{"formula": "La2MnCuAs2O2", "sg": "P-4m2", "case": "temperature: 600 K", "xc": "r²SCAN", "phonon frequency below which 50% of the heat is carried for a grain size of 100 nm [1/cm]": 73, "phonon frequency below which 90% of the heat is carried for a grain size of 100 nm [1/cm]": 365}
{"formula": "Ca3Sn2S7", "sg": "P63", "case": "temperature: 300 K", "xc": "r2SCAN+rVV10", "phonon frequency below which 50% of the heat is carried for a grain size of 100 nm [1/cm]": 45, "phonon frequency below which 90% of the heat is carried for a grain size of 100 nm [1/cm]": 112}
{"formula": "MnAlCrO4", "sg": "Imma", "case": "temperature: 300 K", "xc": "r2SCAN+U", "phonon frequency below which 50% of the heat is carried for a grain size of 100 nm [1/cm]": 125, "phonon frequency below which 90% of the heat is carried for a grain size of 100 nm [1/cm]": 319}
{"formula": "MgRu2O6", "sg": "P42/mnm", "case": "temperature: 300 K", "xc": "r²SCAN", "phonon frequency below which 50% of the heat is carried for a grain size of 100 nm [1/cm]": 117, "phonon frequency below which 90% of the heat is carried for a grain size of 100 nm [1/cm]": 289}
{"formula": "Ba2HOBr", "sg": "P3m1", "case": "temperature: 600 K", "xc": "r2SCAN+rVV10", "phonon frequency below which 50% of the heat is carried for a grain size of 100 nm [1/cm]": 54, "phonon frequency below which 90% of the heat is carried for a grain size of 100 nm [1/cm]": 99}
{"formula": "Lu2O2(O2)", "sg": "C2/m", "case": "temperature: 300 K", "xc": "r²SCAN", "phonon frequency below which 50% of the heat is carried for a grain size of 100 nm [1/cm]": 100, "phonon frequency below which 90% of the heat is carried for a grain size of 100 nm [1/cm]": 182}
{"formula": "Sc2O3", "sg": "R-3c", "case": "at 300 K", "xc": "r²SCAN", "phonon frequency below which 50% of the heat is carried for a grain size of 100 nm [1/cm]": 136, "phonon frequency below which 90% of the heat is carried for a grain size of 100 nm [1/cm]": 321}
{"formula": "Gd2SnI2", "sg": "P-3m1", "case": "temperature: 600 K", "xc": "r2SCAN+rVV10", "phonon frequency below which 50% of the heat is carried for a grain size of 100 nm [1/cm]": 42, "phonon frequency below which 90% of the heat is carried for a grain size of 100 nm [1/cm]": 104}
{"formula": "Y6NiSi2S14", "sg": "P3", "case": "temperature: 300 K", "xc": "r²SCAN", "phonon frequency below which 50% of the heat is carried for a grain size of 100 nm [1/cm]": 51, "phonon frequency below which 90% of the heat is carried for a grain size of 100 nm [1/cm]": 116}
{"formula": "Y2SeS2", "sg": "Immm", "case": "temperature: 600 K", "xc": "r2SCAN+rVV10", "phonon frequency below which 50% of the heat is carried for a grain size of 100 nm [1/cm]": 85, "phonon frequency below which 90% of the heat is carried for a grain size of 100 nm [1/cm]": 181}
{"formula": "Y2CoGeO6", "sg": "P21/c", "case": "temperature: 300 K", "xc": "r2SCAN+U", "phonon frequency below which 50% of the heat is carried for a grain size of 100 nm [1/cm]": 88, "phonon frequency below which 90% of the heat is carried for a grain size of 100 nm [1/cm]": 257}
{"formula": "La3In2Ga3O12", "sg": "Ia-3d", "case": "at 600 K", "xc": "r²SCAN", "phonon frequency below which 50% of the heat is carried for a grain size of 100 nm [1/cm]": 51, "phonon frequency below which 90% of the heat is carried for a grain size of 100 nm [1/cm]": 155}
{"formula": "samarium phosphate", "sg": "P6422", "case": "temperature: 600 K", "xc": "r²SCAN", "phonon frequency below which 50% of the heat is carried for a grain size of 100 nm [1/cm]": 60, "phonon frequency below which 90% of the heat is carried for a grain size of 100 nm [1/cm]": 470}
{"formula": "double perovskite Ca2FeSbO6", "case": "temperature: 300 K", "xc": "r2SCAN+U", "phonon frequency below which 50% of the heat is carried for a grain size of 100 nm [1/cm]": 96, "phonon frequency below which 90% of the heat is carried for a grain size of 100 nm [1/cm]": 245}
{"formula": "Yb2CuGe4O12", "sg": "P-1", "case": "at 300 K", "xc": "r²SCAN", "phonon frequency below which 50% of the heat is carried for a grain size of 100 nm [1/cm]": 65, "phonon frequency below which 90% of the heat is carried for a grain size of 100 nm [1/cm]": 236}
{"formula": "calcium manganese pyrophosphate", "sg": "P-1", "case": "temperature: 300 K", "xc": "r2SCAN+U", "phonon frequency below which 50% of the heat is carried for a grain size of 100 nm [1/cm]": 79, "phonon frequency below which 90% of the heat is carried for a grain size of 100 nm [1/cm]": 264}
{"formula": "TmPS", "sg": "Pnma", "case": "temperature: 600 K", "xc": "r²SCAN", "phonon frequency below which 50% of the heat is carried for a grain size of 100 nm [1/cm]": 78, "phonon frequency below which 90% of the heat is carried for a grain size of 100 nm [1/cm]": 197}
{"formula": "Ge2Se3", "sg": "R-3m", "case": "temperature: 600 K", "xc": "r2SCAN+rVV10", "phonon frequency below which 50% of the heat is carried for a grain size of 100 nm [1/cm]": 61, "phonon frequency below which 90% of the heat is carried for a grain size of 100 nm [1/cm]": 118}
{"formula": "ZrCoAs", "sg": "F-43m", "case": "at 300 K", "xc": "r²SCAN", "phonon frequency below which 50% of the heat is carried for a grain size of 100 nm [1/cm]": 142, "phonon frequency below which 90% of the heat is carried for a grain size of 100 nm [1/cm]": 211}
{"formula": "ZnGa2Te3S", "sg": "P1", "case": "temperature: 300 K", "xc": "r2SCAN+rVV10", "phonon frequency below which 50% of the heat is carried for a grain size of 100 nm [1/cm]": 45, "phonon frequency below which 90% of the heat is carried for a grain size of 100 nm [1/cm]": 78}
{"formula": "Nb2PtSe2S4", "sg": "C2/m", "case": "temperature: 600 K", "xc": "r2SCAN+rVV10", "phonon frequency below which 50% of the heat is carried for a grain size of 100 nm [1/cm]": 79, "phonon frequency below which 90% of the heat is carried for a grain size of 100 nm [1/cm]": 199}
{"formula": "Al5C3N", "sg": "P63/mmc", "case": "temperature: 600 K", "xc": "r²SCAN", "phonon frequency below which 50% of the heat is carried for a grain size of 100 nm [1/cm]": 215, "phonon frequency below which 90% of the heat is carried for a grain size of 100 nm [1/cm]": 459}
{"formula": "BiInTa2O8", "sg": "P-1", "case": "temperature: 300 K", "xc": "r²SCAN", "phonon frequency below which 50% of the heat is carried for a grain size of 100 nm [1/cm]": 68, "phonon frequency below which 90% of the heat is carried for a grain size of 100 nm [1/cm]": 337}
{"formula": "CoGaRhO4", "sg": "P4122", "case": "temperature: 300 K", "xc": "r2SCAN+U", "phonon frequency below which 50% of the heat is carried for a grain size of 100 nm [1/cm]": 93, "phonon frequency below which 90% of the heat is carried for a grain size of 100 nm [1/cm]": 196}